Computed values

Cu host with Fe solute at T = 600 K by r2SCAN meta-GGA → free energy change per solute atom on segregation from the bulk to grain boundaries -0.144 eV, E<sub>seg</sub> at the most stable site -0.138 eV, misfit volume ΔV 1.30 Å3